First-principles data

tBuNH2 adsorbed on hydroxylated monoclinic ZrO2(-111), with 4.5 bridging OH per nm², coverage 0.75 per nm², intact by r2SCAN+rVV10 → minimum N-Zr distance between adsorbate N and surface Zr 2.44 angstrom, smallest H-acceptor separation among adsorbate-donated N-H···O hydrogen bonds 2.19 angstrom, largest change in C-N bond length on adsorption 0.015 angstrom